Simulation summary

crystal & symmetry & theory & excess of the least direct gap over the band gap by DD-r2SCANH [eV] \\
\hline
Be(BF$_{4}$)$_{2}$ & P4/ncc, #130 & DD-r2SCANH & 0.00 \\
SrTiN$_{2}$ & P4/nmm, #129 & DD-r2SCANH with spin-orbit coupling & 0.00 \\
Tl$_{2}$TeO$_{3}$ & P2$_{1}$/c, #14 & DD-r2SCANH with spin-orbit coupling & 0.03 \\
Mg$_{2}$NiH$_{4}$ & I$\bar{4}$2m, #121 & DD-r2SCANH & 1.99 \\
Al2SiO4F2 & Pnma & DD-r2SCANH & 0.00 \\
NaLuSi2O6 & C2/c & DD-r2SCANH with spin-orbit coupling & 0.00 \\
NaWF$_{7}$ & R3, #146 & DD-r2SCANH with spin-orbit coupling & 0.05 \\
SrP$_{2}$O$_{6}$ & Fdd2, #43 & DD-r2SCANH with spin-orbit coupling & 0.06 \\
BaCa(CO3)2 & R-3c & DD-r2SCANH with spin-orbit coupling & 0.00 \\